First-principles data

With LDA, we obtain for InAuSb2 (space group Pmm2) (remark: doubtful: the cells may differ in a second way, such as a distortion that only some of them made, so their differences needn't come from the stated change; without LO-TO splitting) a maximum zone-center phonon frequency (no LO-TO splitting) of 163 cm⁻¹. Calculations on MgSn3Se4 (space group No. 65) with r²SCAN (remark: without LO-TO splitting) yield a maximum zone-center phonon frequency (no LO-TO splitting) of 192 cm⁻¹.